Simulation summary

r2SCAN run on ZrSi7C8 (Pm) finished: volume = 11.0 Å³/atom
PET-OMat-S (machine-learned potential) run on FeNiB2 (Amm2), -1.2% [010] uniaxial strain finished: volume = 7.9 Å³/atom